| crystal | symmetry | theory | CBM effective mass [m₀] |
|---|---|---|---|
| Sr3TiSiO7 | I4mm | HSE06 | 0.58 |
| NaLiSnF6 | No. 149 | LDA | 0.74 |